formula, space group, theory, theoretical band gap [eV]
cubic Al2ReN4, "Fd-3m, cubic", DFT-r2SCAN, 0.00